Calculated properties

* Y4CoO7 (P-1): PBE+U lattice constant a 6.686 Å, lattice constant b 7.034 Å, lattice constant c 7.761 Å
* CrZrCN (R3m, No. 160): PBEsol (remark: not the ground state) lattice constant a 3.142 Å, lattice constant c 14.60 Å, density 6.753 g/cm³, mean distance to the nearest neighbour 2.136 Å, shortest distance from C to its first shell of neighbours 2.077 Å, longest distance from C to its first shell of neighbours 2.282 Å
* RbV2O5 (Pmmn, No. 59): r2SCAN lattice constant a 3.682 Å, lattice constant b 11.06 Å, lattice constant c 6.090 Å, density 3.579 g/cm³, mean distance to the nearest neighbour 1.880 Å
* Re3Co5 (Pmm2, No. 25): PBEsol lattice constant a 2.609 Å, lattice constant b 4.131 Å, lattice constant c 8.911 Å, density 14.75 g/cm³, mean distance to the nearest neighbour 2.490 Å, shortest distance from Re to its first shell of neighbours 2.504 Å
* Sc2Y2AlN5 (R3m), at 20 GPa: PBEsol lattice constant a 3.139 Å, lattice constant c 38.22 Å, density 5.572 g/cm³, mean distance to the nearest neighbour 2.187 Å, shortest distance from Sc to its first shell of neighbours 2.188 Å, longest distance from Sc to its first shell of neighbours 2.201 Å
* Zn2SSe (P3m1): PBE lattice constant a 3.948 Å, lattice constant c 6.484 Å, density 4.587 g/cm³, mean distance to the nearest neighbour 2.392 Å, shortest distance from Zn to its first shell of neighbours 2.360 Å, longest distance from Zn to its first shell of neighbours 2.488 Å
* Ca2TiMnO6 (P4/mmm, No. 123): PBEsol (remark: not the ground state) lattice constant a 3.792 Å, lattice constant c 7.530 Å, density 4.277 g/cm³, mean distance to the nearest neighbour 2.024 Å
* TiSi2O6 (C2, No. 5), -1.6% biaxial strain in the (001) plane: PBEsol lattice constant a 9.256 Å, lattice constant b 4.865 Å, lattice constant c 5.677 Å, density 2.599 g/cm³, mean distance to the nearest neighbour 1.654 Å, shortest distance from Ti to its first shell of neighbours 1.805 Å